Computed values

| Formula | Space group | System | Theory | Remark | Result |
|---|---|---|---|---|---|
| germanium (100) surface, initially bare with p(2×2) buckled dimers, with 1.6 × 10¹⁴ Br atoms/cm² adsorbed | - | periodic surface cell, 1.28 nm² in area | r²SCAN+rVV10 | from a provisional projection | arithmetic mean of the Br-Ge ICOHP over added Br atoms bonded to 1 Ge -5.58 eV; avg. Br-Ge bond order from ICOBI, added Br on 1 Ge 0.89 |
| cleavage of the ClO₂–O bond in gas-phase ClO₃ | - | - | B2GP-PLYP-D3(BJ)//ωB97X-D3(BJ) | not checked against measurements | bond dissociation energy at 0 K 1.41 eV |
| slab model of the antipolar orthorhombic Pbca Hf₀.₅Zr₀.₅O₂ (010) surface (free-standing, 6 cation layers) | - | indexed with a = 10.0 Å, b = 5.2 Å, c = 5.1 Å, alternating Hf/Zr planes, +3% in-plane biaxial strain, unpassivated | r²SCAN+rVV10 | not checked against measurements; it may have no barrier to the lower form; only metastable | in-plane polar displacement of cations relative to anions at the film centre (magnitude) 0.033 Å; out-of-plane polar displacement of cations relative to anions at the film centre (magnitude) 0.004 Å |
| gaseous MoEtCl3 | - | name: trichloro(ethyl)molybdenum | CCSD(T)//ωB97X-D3(BJ) | not checked against measurements | vertical ionization energy 8.40 eV; adiabatic ionization energy (AIE) including structural rearrangement of the cation 8.14 eV; E(neutral) − E(anion) with both at the neutral equilibrium geometry 1.55 eV; adiabatic electron affinity 2.34 eV; anion vertical electron detachment energy (VEDE) 2.96 eV |
| amorphous oxide of In and Ga in the atomic ratio 1:1 | - | O atom (bonded to 3 Ga; 2.87 Å from the defect) at an O vacancy holding one H (charge +1; as H on metal; the missing O was bonded to 2 In and 1 Ga; nearest metals Ga at 1.7 Å, In at 2.1 Å, In at 2.8 Å, Ga at 3.1 Å and Ga at 3.2 Å) | r²SCAN | not checked against measurements; a learned potential made the glass; without the cell's charged background, about 0.2 eV higher per unit of positive charge; with the core hole its sign may differ | O 1s binding energy shift in the initial-state approximation, relative to the O mean in the pristine film 0.76 eV; O 1s BE shift (initial state only, same atom, defective minus pristine) -0.08 eV |
| ZnInGaO4 | R3m | Na on In's site, ordered model, charge -2, no free-carrier scattering, 1e20 defects/cm³ | r²SCAN + T-matrix and Boltzmann transport | this method missed its lab check on dopants that give free carriers; the defect's scattering is probably a little low; the change in the bonds probably reaches beyond the atoms calculated; the real, disordered material conducts heat much less well | mean phonon-defect scattering rate at 0.5 THz (force-constant perturbation only) 0.033 ns⁻¹; mean phonon-defect scattering rate at 1 THz (force-constant perturbation only) 0.47 ns⁻¹; mean phonon-defect scattering rate at 1.5 THz (force-constant perturbation only) 2.3 ns⁻¹; mean phonon-defect scattering rate at 2 THz (force-constant perturbation only) 50 ns⁻¹; mean phonon-defect scattering rate at 3 THz (force-constant perturbation only) 67 ns⁻¹; mean phonon-defect scattering rate at 4 THz (force-constant perturbation only) 79 ns⁻¹ |
| interstitial O in amorphous In-Ga-Zn oxide (In:Ga:Zn = 1:3:2) | - | at a site where it rests at charge 0 as a peroxide ion, with O bonded to Ga at 1.88 Å, Zn at 2.08 Å, and O bonded to Ga at 1.84 Å | HSE06 (relaxed in HSE06) | a learned potential made the glass; not checked against measurements, and a related check on crystals missed; one site in one model | correlation energy U including structural relaxation -0.44 eV |
| short-circuited MoN(0001)/Hf₀.₅Zr₀.₅O₂(001)/MoN(0001) capacitor with a polar Pca2_1 film and Mo-terminated electrodes | - | 8 cation layers thick, ordered alloy, NiAs-type MoN strained to match the film, abrupt interfaces, single domain, polarization relative to cubic fluorite | LDA on r²SCAN+rVV10 geometries | the same calculation in HSE06 missed its lab check; the electrode is strained by up to 8.1% | electron Schottky barrier height with polarization pointing away from the interface 1.05 eV; electron Schottky barrier height with polarization pointing toward the interface 1.76 eV; EF − EV at the interface that the polarisation points away from 2.94 eV; Schottky barrier for holes ΦBp (P toward the contact) 2.24 eV |